Computed values

When cyclo[C(CC)CHCHCCHCH](ads) + O(ads) → cyclo[C(CC)CCHCCHCH](ads) + OH(ads) on Ru(10-11) is calculated with rev-vdW-DF2, the dTS(C-H), breaking bond is 1.59 angstrom, the hydrogen-oxygen distance in the activated complex (bond being formed) is 1.21 angstrom, the modulus of the imaginary harmonic frequency of the transition structure on a rigid slab is 1463 cm-1, the net adsorbate charge at the transition state from Bader analysis is -2.00 e and the ZPE correction to the forward barrier is -0.16 eV.
When the reaction MoCp(CO)2(NO)* + O* → Mo(cyclo[CCHCHCHCH])(CO)2(NO)* + OH* on Mo(321) is calculated with rev-vdW-DF2, the dTS(C-H), breaking bond is 1.50 angstrom, the hydrogen-oxygen distance in the activated complex (bond being formed) is 1.14 angstrom, the modulus of the imaginary harmonic frequency of the transition structure on a rigid slab is 911 cm-1, the net adsorbate charge at the transition state from Bader analysis is -4.38 e and the ZPE correction to the forward barrier is -0.17 eV.
We ran rev-vdW-DF2 on the reaction CH2C(O)CCHCHC* + O* → CHC(O)CCHCHC* + OH* on Rh(211) and found that its dTS(C-H), breaking bond is 1.43 angstrom, its hydrogen-oxygen distance in the activated complex (bond being formed) is 1.24 angstrom, its modulus of the imaginary harmonic frequency of the transition structure on a rigid slab is 1574 cm-1, its net adsorbate charge at the transition state from Bader analysis is -1.54 e and its ZPE correction to the forward barrier is -0.17 eV.
When the surface step CH2* + O* → CH* + OH* on the (0001) face of cobalt is calculated with rev-vdW-DF2, the dTS(C-H), breaking bond is 1.43 angstrom, the hydrogen-oxygen distance in the activated complex (bond being formed) is 1.31 angstrom, the modulus of the imaginary harmonic frequency of the transition structure on a rigid slab is 1557 cm-1, the net adsorbate charge at the transition state from Bader analysis is -1.22 e and the ZPE correction to the forward barrier is -0.11 eV.
We ran rev-vdW-DF2 on the surface step CH2CC* + O* → CHCC* + OH* on the (211) face of iridium and found that its dTS(C-H), breaking bond is 1.47 angstrom, its hydrogen-oxygen distance in the activated complex (bond being formed) is 1.19 angstrom, its modulus of the imaginary harmonic frequency of the transition structure on a rigid slab is 1500 cm-1, its net adsorbate charge at the transition state from Bader analysis is -1.06 e and its ZPE correction to the forward barrier is -0.19 eV.
We ran rev-vdW-DF2 on cyclo[CCHCH(O)CHCHCH](ads) + O(ads) → cyclo[CCH(O)CHCCHCH](ads) + OH(ads) on W(110) and found that its dTS(C-H), breaking bond is 1.65 angstrom, its hydrogen-oxygen distance in the activated complex (bond being formed) is 1.12 angstrom, its modulus of the imaginary harmonic frequency of the transition structure on a rigid slab is 883 cm-1, its net adsorbate charge at the transition state from Bader analysis is -2.98 e and its ZPE correction to the forward barrier is -0.16 eV.
We ran rev-vdW-DF2 on the reaction C2H6* → C2H5* + H* on Si-terminated IrSi(011) (axes b < a < c) and found that its dTS(C-H), breaking bond is 1.42 angstrom, its modulus of the imaginary harmonic frequency of the transition structure on a rigid slab is 1162 cm-1, its net adsorbate charge at the transition state from Bader analysis is -0.25 e and its ZPE correction to the forward barrier is -0.13 eV.
When CH3CH2CH2* → CH3CHCH2* + H* on Ni/Si-terminated NiSi(111) is calculated with rev-vdW-DF2 (remark: the barrier may be too low, as DFT didn't follow the whole path), the dTS(C-H), breaking bond is 1.98 angstrom, the modulus of the imaginary harmonic frequency of the transition structure on a rigid slab is 364 cm-1, the net adsorbate charge at the transition state from Bader analysis is -0.77 e and the ZPE correction to the forward barrier is -0.18 eV.
When the dissociation of adsorbed Cu(C2H5) into adsorbed Cu(C2H4) and H on Cu(111) is calculated with rev-vdW-DF2 (remark: the barrier may be too low, as DFT didn't follow the whole path), the dTS(C-H), breaking bond is 1.48 angstrom, the modulus of the imaginary harmonic frequency of the transition structure on a rigid slab is 1023 cm-1, the net adsorbate charge at the transition state from Bader analysis is 0.08 e and the ZPE correction to the forward barrier is -0.15 eV.